Crystal; Symmetry; Functional; VB1–VB2 splitting [eV]
MgTiTeO6; No. 163; r2SCAN meta-GGA; 0.00
LaNdCu2O2S2; No. 99; r2SCAN meta-GGA; 0.00
K2CaI2Cl2; No. 139; r2SCAN+rVV10; 0.00
Li6Te2S; No. 139; r2SCAN meta-GGA; 0.00
K2PI5; I4mm; r2SCAN+rVV10; 0.20
Na3NiH5; Cmcm; r2SCAN meta-GGA; 0.31
C7H9N3O; No. 14; r2SCAN+rVV10; 0.00
CsKSn2O3; No. 166; r2SCAN+rVV10; 2.10